First-principles data

The reaction Al-O + NH3 → Al-NH2 + H-O of one molecule with one Al-O bond in vitreous Al₃O₃N (at one 1.78 Å bond picked for a low transition state and for a low product, with the attacked Al bonded to 4 O and 1 N, and the leaving O to 3 Al at angles of 131° and 134° to the bond, in the product) was studied in r2SCAN+rVV10 (remark: a learned potential made the glass; other bonds change too; the attacked bond doesn't fully break), where its Bader charge on Al at the site of attack equals 2.50 e, its net atomic charge of the leaving O from Bader analysis equals -1.54 e, its Bader charge on the N atom of the molecule equals -1.66 e and its Bader charge of the transferred hydrogen equals 0.64 e.